Calculated properties

According to DFT (r2SCAN), monolayer GeSe (SnS type) (relaxed from an initially polar configuration at a biaxial strain of -2%) (remark: not checked against measurements) has a valence band maximum relative to the vacuum above of -4.888 eV and a conduction band minimum relative to the vacuum above of -3.414 eV.